r²SCAN+U run on calcium manganese pyrophosphate [P-1], evaluated at temperature T = 300 K finished: median phonon MFP for thermal transport = 7.9 nm, median group velocity of heat-carrying phonons = 2.9 km/s, median lifetime of the phonons responsible for heat conduction = 2.6 ps
r²SCAN+U run on Na2TiCl4 [Pbam], evaluated at temperature T = 300 K finished: median phonon MFP for thermal transport = 4.8 nm, median group velocity of heat-carrying phonons = 2.2 km/s, median lifetime of the phonons responsible for heat conduction = 2.2 ps
r²SCAN+rVV10 run on pyrite-type MgTe2 [Pa-3], at 300 K finished: median phonon MFP for thermal transport = 32 nm, median group velocity of heat-carrying phonons = 1.3 km/s, median lifetime of the phonons responsible for heat conduction = 29 ps
r2SCAN run on Pr3Si2S8I [C2/c], evaluated at temperature T = 300 K finished: median phonon MFP for thermal transport = 22 nm, median group velocity of heat-carrying phonons = 2.2 km/s, median lifetime of the phonons responsible for heat conduction = 10 ps